one HF molecule on free-standing graphene with a ten-atom hole (two fused rings) whose 8 rim atoms each carry one H
functional: r2SCAN+rVV10
ΔE_ZPE from the free gas to the transition state for permeation: 0.023 eV